Computed values

YGaAl$_2$N$_4$ (space group Pmm2, no. 25) by r²SCAN+SOC -> theoretical E$_g$^dir 2.961 eV
VRuIr$_6$ (space group P4/mmm, no. 123) by HSE06 -> theoretical E$_g$ 0.00 eV
CuGaZn (space group P4/nmm, no. 129), on the lattice of CuGaAl by LDA -> DOS within ~0.2 eV of E$_F$ 0.328 states/eV per atom
VWTiRu (space group F$\bar{4}$3m, no. 216) by LDA -> ΔH$_f$ -0.16 eV/atom
ordered Mg$_{0.5}$Cd$_{0.5}$PtIn (space group P$\bar{4}$m2, no. 115) by HISS -> V/N 21.4 A^3/atom
MgBi$_2$Te$_4$ (space group R$\bar{3}$m, no. 166), +3.6% shear strain between [0001] and [1-100] by rVV10 -> lowest ω$_{opt}$(Γ) (< 0 if imaginary) 25.93 cm-1
ordered Zn$_{0.75}$Hg$_{0.25}$Se$_{0.5}$S$_{0.25}$Te$_{0.25}$ (space group Pm, no. 6) by r2SCAN -> average bond length from Hg to its 4 closest atoms 2.651 Å, average bond length from Zn to its 4 closest atoms 2.497 Å
CsRb$_2$InBr$_3$Cl (space group Pm, no. 6) by HSE06 (remark: doubtful) -> hole eff. mass (directional harmonic avg.) 2.545 m0
YRhC2 (space group Amm2), +2% uniaxial strain along [010] by PET-MAD-S 1.6 (machine-learned potential) -> lowest ω$_{opt}$(Γ) (< 0 if imaginary) 162.3 cm-1
ordered BeZnS$_{1.5}$Se$_{0.5}$ (space group Pm, no. 6) by WC -> hole eff. mass (directional harmonic avg.) 0.473 m0
VCr3 (space group Immm) by TM -> ΔH$_f$ -0.03 eV/atom
Mg2Hg4Se3S3 (space group P1) by GW (G0W0@r²SCAN) -> theoretical E$_g$ 1.33 eV
Mg3ZnSeTe3 (space group Cm), -0.75% biaxial strain in the (100) plane by DSH -> theoretical E$_g$ 3.12 eV
Mg7S3Te4 (space group Imm2) by r2SCAN -> ρ 3.236 g cm⁻³, mean NN distance 2.590 Å, unit-cell parameter a 4.321 Å, lattice parameter b 30.96 Å, lattice constant c 5.957 Å, mean Mg-site bond distance (CN = 4) 2.655 Å
K2CuIrH6 (space group P-3m1), +1% biaxial strain in the (0001) plane by PBEsol+SOC -> lowest ω$_{opt}$(Γ) (< 0 if imaginary) -44.41 cm-1
ordered Cs$_{0.5}$K$_{0.5}$AsO$_2$ (space group C2, no. 5), on the lattice of CsKSb2O4 by r²SCANh -> theoretical E$_g$ 3.55 eV